Simulation summary

r2SCAN predicts that Ca on the Ta site in anosovite-type tritantalum pentanitride (Wyckoff 4c, CN = 6 (N), d_avg = 2.08 Å) (remark: this charge state isn't settled) has a Bader charge of the Ca atom (defect charge +1) of 1.52 e, a Bader charge of the Ca atom (defect charge 0) of 1.51 e and a Bader charge of the Ca atom (defect charge -3) of 1.46 e. r²SCAN+rVV10 gives Ca on the Al site in GaAlSb2 (gallium aluminum antimonide) in No. 115 (alloy with an ordered atomic arrangement) a Bader charge of the Ca atom (defect charge 0) of 1.34 e and a Bader charge of the Ca atom (defect charge -1) of 1.33 e.